formula	symmetry	theory	remark	result
HfUN2	P4/mmm, No. 123	GGA-PBEsol	-	average DOS within approximately ±0.4 eV of the Fermi level 0.886 states/eV per atom; G_Hill 136.8 GPa; Young's modulus (Voigt–Reuss–Hill average) 350.6 GPa; UN–HfN mixing energy (Fm-3m endmembers as reference) -16.61 meV per atom; Poisson's ratio νH in the Hill approximation 0.281; polycrystalline longitudinal sound velocity 5.544 km s⁻¹
Ag2ZrCl6	R-3, No. 148	GGA-PBEsol	without LO-TO splitting	highest Γ-point phonon frequency 319 1/cm